DFT results

O₂Ti(B), substitutional vanadium impurity at the Ti site (5-fold site), substituted fraction x = 1/12 by HSE → lattice parameter a 12.15 Å, cell length b 3.723 Å, lattice constant c 6.519 Å, average nearest-neighbor distance at the 5-coordinate dopant site 1.889 Å, change in average atomic volume -0.215 %
FeB4 (Pnnm), (010) surface, 10.5 Å film by LDA → work function 6.02 eV
As₂SSc₆(010) surface (C2/m), film 7.4 angstroms in thickness by r²SCAN → specific surface energy 1.42 J/m^2
Bi₂Cs₂Ni (Cmcm) by GGA-PBEsol → mean atomic volume 37.7 A^3/atom
ordered ScGa₀.₅Al₀.₅As₂ (Amm2) by GGA-PBEsol → aggregate shear-wave velocity VS 1.292 km s⁻¹, Debye temperature from elastic constants 149.1 K
Au₃Mg₂Ti(101) surface (P4/mmm), film 6.0 angstroms in thickness by HSE (remark: doubtful) → density of states within about 0.2 eV of the Fermi energy 0.378 states/eV per atom, DOS spin polarization near EF -0.25 %
ordered Al₀.₇₅In₀.₂₅As₀.₂₅Sb₀.₇₅ (Cm) by r²SCAN → longitudinal wave speed cL in a polycrystal 4.673 km s⁻¹, aggregate shear-wave velocity VS 2.651 km s⁻¹, Debye temperature from elastic constants 285.6 K
CuK₄P₂ (R3̄m) by GGA-PBEsol → density of states within about 0.4 eV of the Fermi energy 0.532 states/eV per atom, DOS spin polarization near EF -26.27 %, maximum local spin moment 0.155 μB
MgMnIn4Se5S3 (P1) by PET-OMat-S (machine-learned potential) → Voigt–Reuss–Hill shear modulus 18.60 GPa, VRH Young's modulus 50.00 GPa, frequency of the highest optical mode at Γ in the computed cell 319.6 cm-1, excess enthalpy over a mechanical mixture of R3m MgMnIn₄S₈ and R3m MgMnIn₄Se₈ 12.23 meV/atom, Poisson's ratio (Hill) 0.344, longitudinal wave speed cL in a polycrystal 4.011 km s⁻¹
Ba₂F₆Mg (P3̄m1) by r²SCAN → hole effective mass (harmonic mean over directions) 1.756 m_0
Co₆Nb₅Pt (Immm) by GGA-PBEsol → density of states within about 0.4 eV of the Fermi energy 1.096 states/eV per atom
PdSi₂Ti₂ (P4/mbm), neutral Si-on-Pd antisite (Si_Pd), pure-element reservoirs, 30-atom supercell by r²SCAN → defect formation energy 1.84 eV
Co₃MnNiPt₄ (Imm2) by GGA-PBEsol → mean atomic volume 12.9 A^3/atom
Sc₃Te₄ (Cmmm), neutral Sc vacancy (V_Sc) (site 2 of 2), simulation box of 28 atoms by r²SCAN → mean outward relaxation of the nearest neighbours around the defect 0.016 Å, maximum change in position of a host atom 0.073 Å
ordered ZrSnS₃.₅Se₀.₅ (Pm), free-standing 2D crystal, 2 layers thick by rVV10 (remark: doubtful: the gap is so narrow that the bands may be inverted) → hole effective mass (harmonic mean over directions) 0.516 m_0
Ag₂HgS₃SiTe (Cm) by PET-MAD-S 1.6 (machine-learned potential) → formation energy from the elements -0.35 eV per atom
C₃Nb₂TaTi(112̄0) surface (R3m), film 4.7 angstroms in thickness by r²SCAN → work function 3.71 eV
As₂CuZr₆(101̄0) surface (P6̄2m), film 12.8 angstroms in thickness by GGA-PBEsol → density of states within about 0.2 eV of the Fermi energy 1.036 states/eV per atom
Ge₅La (Immm), substitutional Sn impurity at the Ge site (Sn_Ge) (10-fold site), substituted fraction x = 1/20 by HSE → density of states within about 0.4 eV of the Fermi energy 0.344 states/eV per atom
HfSe₆Sn₂ (R3̄), free-standing 2D crystal, 1L by LDA → ionization energy 6.29 eV
Ni₂P₃V(110) surface (Pmc2₁), film 9.0 angstroms in thickness by GGA-PBEsol → specific surface energy 1.38 J/m^2
Cl₃V (R3̄) by vdW-DF2 → magnetization M 0.50 μ_B/atom
Cl₂H₂MgO (Pnma) by HSE12 → calculated E_gap 7.37 eV
quadruple perovskite CaCu₃Mn₄O₁₂, substitutional Re impurity at the Mn site (Re_Mn), substituted fraction x = 1/8 by r2SCAN+rVV10 (remark: doubtful: the moment doesn't fit the electron count, so bands are partly filled on this k-mesh) → total spin moment per cell 25.78 μB, maximum local spin moment 2.837 μB
PbS₂Sn (P2₁/c), free-standing 2D crystal, 3 layers thick by r2SCAN+rVV10 → ionization energy 4.58 eV
Mn2Zr2CGe2 (I4/mmm), (100) surface, 5.7 Å film by HSE → magnetization M 1.15 μ_B/atom
AlCoMn₂(110) surface (P4mm), film 4.0 angstroms in thickness by r²SCAN → mean nearest-neighbour distance 2.470 Å, film thickness (nucleus to nucleus) 2.913 Å, smallest interatomic separation 2.397 Å
Rb2HOCl (P21/m) by PBEsol+D3(BJ) → calculated smallest valence-to-conduction band gap at the same k-point 3.509 eV
AuRuZn₂ (P4/mmm), neutral Ru-on-Au antisite (Ru_Au), simulation box of 32 atoms by r²SCAN → density of states within about 0.4 eV of the Fermi energy 0.594 states/eV per atom
Au₃CuPd (Cm) by PET-OMAD-S (machine-learned potential) → aggregate shear-wave velocity VS 1.450 km s⁻¹, Debye temperature from elastic constants 196.4 K
CGeSi₂ (Cm), neutral Ge-on-Si antisite (Ge_Si) (site 8 of 8), simulation box of 48 atoms by HSE → density of states within about 0.4 eV of the Fermi energy 0.120 states/eV per atom
NbRuCoNi (Pmmm), neutral Nb-on-Co antisite, 32-atom cell by r²SCAN → density of states within about 0.4 eV of the Fermi energy 0.668 states/eV per atom, DOS spin polarization near EF -14.29 %, total spin moment per cell 8.311 μB, maximum local spin moment 1.444 μB